When the band of the antisymmetric C-H stretch of CH3 bonded to C (2 modes per cell) at the reacting site after the step O-H* + Si(nPr)(OMe)3 → O-Si(nPr)(OMe)2* + MeOH on OH-terminated amorphous SiO<sub>2</sub> (4.1 OH nm⁻²) (A<sub>cell</sub> = 1.5 nm²) is calculated with r²SCAN+rVV10 (remark: such values missed their lab check in r2SCAN+rVV10; one small patch, and a learned potential made the glass; the product may have lower forms), the harmonic freq. (intensity-weighted avg.) is 3092 cm-1, the Morse-estimated fundamental ν<sub>01</sub> is 2964 cm-1 and the harmonic freq. (deuterated, H → D) is 2291 cm-1.
We ran transition-state theory on r²SCAN+rVV10 on the reaction Cl* + H* → HCl(g) (recombinative desorption) at two neighbouring rebonded atoms at a step's foot (Ge-Cl and Ge-H) on otherwise Cl-covered Si(001)-(2×1) with SB steps (rebonded) (lateral cell area of 4.73 nm²) (remark: this method missed its lab check on barriers; a state with two lone dangling bonds may have a lower, spin-polarized form; the products lie above the transition state; the saddle may be that of another motion) and found that its base-10 logarithm of the barrier-crossing rate constant in s⁻¹ at 400 °C is -0.2, its base-10 logarithm of the barrier-crossing rate constant in s⁻¹ at 600 °C is 3.2, its base-10 logarithm of the barrier-crossing rate constant in s⁻¹ at 800 °C is 5.3 and its base-10 logarithm of the barrier-crossing rate constant in s⁻¹ at 1000 °C is 6.7.
When SiF4 adsorbed on bare CoSi2(111), ending in a Si-Co-Si trilayer (coverage 0.91 per nm², reacted: split into SiF3 (on Co) and F (on Si), 1 Si-F bond opened) is calculated with vdW-DF2 (remark: not checked against measurements; other products may be lower), the reactive adsorption energy from the gas (negative if exothermic) is -0.25 eV.
When the gas-phase DI process e⁻ + MoH(CO)<sub>3</sub> → 2e⁻ + MoH(CO)<sub>2</sub>⁺ + CO is calculated with r²SCAN-D4//ωB97X-D3(BJ) (remark: not checked against measurements; a ground state's spin is unsure), the 0 K thermochemical limit for the reaction is 9.38 eV.